Computed values

When the (010) surface plane of ordered GeSe0.5Te0.5 (space group Cm, No. 8) (6.1 Å thick layer) is calculated with DFT-HSE06, the surface energy σ is 0.34 J m-2.
We ran EAM (force field) on the (001) surface of Ti2CuAl (space group P21/m) (7.5 Å film) and found that its surface energy σ is 1.62 J m-2.
We ran LAK on the (110) surface of Pb4SnSSe4 (space group I4/m) (13.5 Å film) (remark: doubtful: it includes the strain energy of another functional's geometry) and found that its surface energy σ is 0.23 J m-2.
When the (10-10) surface plane of Pd6Sb3Y2 (space group P-62m, No. 189) (6.6 Å thick layer) is calculated with DFT-HSE06 (remark: doubtful: it includes the strain energy of another functional's geometry), the surface energy σ is 1.05 J m-2.
When the (001) surface plane of Ge2LaNi (space group Pnma, No. 62) (5.2 Å thick layer) is calculated with DFT-HSE06 (remark: doubtful: it includes the strain energy of another functional's geometry), the surface energy σ is 1.20 J m-2.
We ran MACE-MPA-0 (machine-learned potential) on the (10-11) surface plane of mu-Ni7Ta6 (8.2 Å thick layer) and found that its surface energy σ is 2.72 J m-2.
We ran SevenNet-0 (machine-learned potential) on the (100) surface plane of AgCa2In (space group Pmma, No. 51) (10.5 Å thick layer) and found that its surface energy σ is 0.40 J m-2.
We ran HISS on the (10-10) surface plane of Mn5Rh (space group P-62m, No. 189) (15.1 Å thick layer) (remark: doubtful: it includes the strain energy of another functional's geometry) and found that its surface energy σ is 2.12 J m-2.